First-principles data

Formula & Functional & Remark & Result \\
\hline
vertical PbI$_2$/MoS$_2$ heterostructure of monolayers & r²SCAN+rVV10 & - & E$_{bind}$ 11.9 meV/Å²; vertical distance between the layers 3.57 angstrom; interface dipole (ID) -0.0809 eV \\
Cmcm Pd3Te2(110) on P-3m1 BaMg2Sb2(0001) & r²SCAN+rVV10 & this method failed a lab check: work of separation & work of separation 1.23 J/m² \\